First-principles data

Crystal	Space group	System	Method	Remark	Calculated band gap [eV]	measured
Ir2LiNaO4	No. 10	+2.4% biaxial strain in the (010) plane, other dimensions held	HSE06@PBE	-	2.75	-
TiSnPb2O6	No. 99	-1.5% biaxial strain in the (001) plane	HSEsol	-	3.07	-
SnAlAg2	No. 187	-	PBEsol	-	0.00	-
AlTi3B	No. 221	-	AM05	-	0.00	-
InPO4	No. 62	-1.2% uniaxial strain along [010]	LDA	-	3.00	unstrained InPO4 (orthorhombic, Cmcm): band gap 4.5 eV
HfZrPb2O6	No. 107	-	PBE	-	2.21	-
TaNbO5	P2/m	-	HSE06@PBE	doubtful: the cells may differ in a second way, such as a distortion that only some of them made, so their differences needn't come from the stated change	3.71	-
TiSnSe4	P3m1	+2.25% uniaxial strain along [0001]	LDA	-	0.00	-